{"compound": "F⁻-mediated splitting of Si(OH)F2-OSiH3 (SiO2 model cluster) at its Si–O bond under aqueous conditions", "system": "6 further explicit waters, etchant at 1 mol/L, associative path", "method": "ωB97M-V/C-PCM//B3LYP-D4", "remark": "this method missed its lab check; the change with temperature is unreliable", "base-10 logarithm of the per-bond Eyring rate in s⁻¹ at 80 °C and an etchant concentration of 1 mol L⁻¹": 4.3}
{"compound": "aqueous cleavage of the Si-N bond of Si(OH)3-NH2 (a cluster model of silicon nitride) by NH2OH (by its O)", "system": "3 further explicit waters, etchant at 1 mol/L, associative path", "method": "ωB97M-V/C-PCM//B3LYP-D4", "remark": "this method missed its lab check; the change with temperature is unreliable; ωB97M-V's Si-N barriers are far below those from measured etch rates", "base-10 logarithm of the per-bond Eyring rate in s⁻¹ at 80 °C and an etchant concentration of 1 mol L⁻¹": 2.2}
{"compound": "the aqueous cleavage of the Si-O bond of SiF2-O in the ring SiF2O(SiH2O)3 (a cluster model of SiO2) by HF", "system": "3 further explicit waters, etchant at 1 mol/L, associative path", "method": "LC-ωPBE-D3(BJ)/SMD//B3LYP-D4", "remark": "this method missed its lab check; the change with temperature is unreliable", "base-10 logarithm of the per-bond Eyring rate in s⁻¹ at 80 °C and an etchant concentration of 1 mol L⁻¹": 4.3}
{"compound": "the aqueous cleavage of the Si-Si bond of SiH(SiH3)2-SiH3 (a cluster model of silicon) by water (helped by F⁻)", "system": "3 further explicit waters, etchant at 1 mol/L, associative path", "method": "ωB97M-V/C-PCM//B3LYP-D4", "remark": "this method missed its lab check; the change with temperature is unreliable", "base-10 logarithm of the per-bond Eyring rate in s⁻¹ at 80 °C and an etchant concentration of 1 mol L⁻¹": -6.5}
{"compound": "aqueous SiH2(NH2)-NHSiH3 + OH⁻ reaction (Si–N cleavage, cluster model of hydrogen-rich nitride or polysilazane)", "system": "3 further explicit waters, etchant at 1 mol/L, associative path", "method": "ωB97M-V/C-PCM//B3LYP-D4", "remark": "this method missed its lab check; the change with temperature is unreliable; ωB97M-V's Si-N barriers are far below those from measured etch rates", "base-10 logarithm of the per-bond Eyring rate in s⁻¹ at 80 °C and an etchant concentration of 1 mol L⁻¹": 4.2}
{"compound": "aqueous cleavage of the B-N bond of B(OH)2-NHB(NH2)2 (a cluster model of boron nitride) by water", "system": "3 further explicit waters, in pure water, associative path", "method": "ωB97M-V/C-PCM//B3LYP-D4", "remark": "this method missed its lab check; the change with temperature is unreliable", "log10 of the pseudo-first-order Eyring rate constant per bond in s⁻¹ at 80 °C in pure water": -2.9, "log10 of the pseudo-first-order Eyring rate constant per bond in s⁻¹ at 160 °C in pure water": -1.8}
{"compound": "the aqueous cleavage of the Si-Si bond of SiH2(SiH3)-SiH3 (a cluster model of silicon) by water (helped by H3PO4)", "system": "3 further explicit waters, etchant at 1 mol/L, direct path with no adduct", "method": "LC-ωPBE-D3(BJ)/SMD//B3LYP-D4", "remark": "this method missed its lab check; the change with temperature is unreliable", "base-10 logarithm of the per-bond Eyring rate in s⁻¹ at 80 °C and an etchant concentration of 1 mol L⁻¹": -10.8, "base-10 logarithm of the per-bond Eyring rate in s⁻¹ at 160 °C and an etchant concentration of 1 mol L⁻¹": -8.1}
{"compound": "Si–N bond cleavage by H2O, aided by H2PO4⁻(aq), in the Si(OH)3-NHSiH3 cluster model of silicon nitride", "system": "3 further explicit waters, etchant at 1 mol/L, associative path", "method": "PBE0-D3(BJ)/SMD//B3LYP-D4", "remark": "this method missed its lab check; the change with temperature is unreliable; ωB97M-V's Si-N barriers are far below those from measured etch rates", "base-10 logarithm of the per-bond Eyring rate in s⁻¹ at 80 °C and an etchant concentration of 1 mol L⁻¹": 3.4, "base-10 logarithm of the per-bond Eyring rate in s⁻¹ at 160 °C and an etchant concentration of 1 mol L⁻¹": 3.2}